DFT results

SiC7 in Amm2
functional: PW91
calculated VBM–CBM gap: 1.8 eV